Au3Si (Fm-3m) by TPSS -> average DOS within approximately ±0.2 eV of the Fermi level 0.182 states/eV per atom, mean magnitude of the group velocity on the Fermi surface 11.63 10⁵ m/s
RhCo (R-3m), at 1.5 GPa by DFT-PBEsol -> average DOS within approximately ±0.2 eV of the Fermi level 1.492 states/eV per atom, mean magnitude of the group velocity on the Fermi surface 3.616 10⁵ m/s, spin polarization around the Fermi energy -19.00 %, largest single-site spin moment (m_max) 1.790 μ_B
ZrTi2Zn2Sn2 (Fmmm), under biaxial strain of -3% in the (010) plane by AM05 (remark: doubtful: the average over energy may be far from the value at the Fermi level itself, and can even change the other way) -> average DOS within approximately ±0.2 eV of the Fermi level 0.701 states/eV per atom
MnP-type PdSi (Pnma), under biaxial strain of +1.5% in the (001) plane by RPBE -> average DOS within approximately ±0.2 eV of the Fermi level 0.291 states/eV per atom
MgPb (Pmma), -1% uniaxial strain along [010] by DFT-PBEsol -> average DOS within approximately ±0.2 eV of the Fermi level 0.425 states/eV per atom, mean magnitude of the group velocity on the Fermi surface 11.43 10⁵ m/s
LiZnB2 (P-6m2), 4 GPa by DFT-PBE -> average DOS within approximately ±0.2 eV of the Fermi level 0.145 states/eV per atom
Co3Au3Sn2 (R-3m) by DFT (r2SCAN) -> average DOS within approximately ±0.2 eV of the Fermi level 0.529 states/eV per atom, spin polarization around the Fermi energy -48.09 %, largest single-site spin moment (m_max) 1.950 μ_B
δ′-Ti2N (I41/amd), +1.5% biaxial strain in the (001) plane by AM05 -> average DOS within approximately ±0.2 eV of the Fermi level 0.458 states/eV per atom, energy relative to the unstrained structure 8.464 meV/atom, average in-plane normal stress (+ tensile, − compressive) 6.580 GPa
NiSb (P63/mmc), B4-type starting model by LAK -> average DOS within approximately ±0.2 eV of the Fermi level 0.707 states/eV per atom, mean magnitude of the group velocity on the Fermi surface 5.677 10⁵ m/s
NbWO5 (I4mm), 8 GPa by DFT-PBE -> average DOS within approximately ±0.2 eV of the Fermi level 0.265 states/eV per atom
CuIn (R-3m) by revPBE -> average DOS within approximately ±0.2 eV of the Fermi level 0.399 states/eV per atom
NaCl-type WN by PW91 -> average DOS within approximately ±0.2 eV of the Fermi level 0.674 states/eV per atom, relative energy vs. the wurtzite polymorph 412.8 meV/atom
InSnO3Br (Pmmm), +2.4% biaxial strain in the (001) plane by DFT-PBEsol (remark: doubtful) -> average DOS within approximately ±0.2 eV of the Fermi level 0.169 states/eV per atom, energy relative to the unstrained structure 15.21 meV/atom
CoNiSi2As2 (R3m), [1-100]–[11-20] shear strain: +2.4% by DFT-PBE -> average DOS within approximately ±0.2 eV of the Fermi level 0.457 states/eV per atom, energy relative to the unstrained structure 0.595 meV/atom, τ_shear 0.550 GPa
HgIn (R-3m), under biaxial strain of -1.2% in the (0001) plane by DFT-PBEsol -> average DOS within approximately ±0.2 eV of the Fermi level 0.390 states/eV per atom, mean magnitude of the group velocity on the Fermi surface 13.21 10⁵ m/s, average in-plane normal stress (+ tensile, − compressive) -0.800 GPa
CsCl-type MgAg by TPSS -> average DOS within approximately ±0.2 eV of the Fermi level 0.284 states/eV per atom, mean magnitude of the group velocity on the Fermi surface 12.66 10⁵ m/s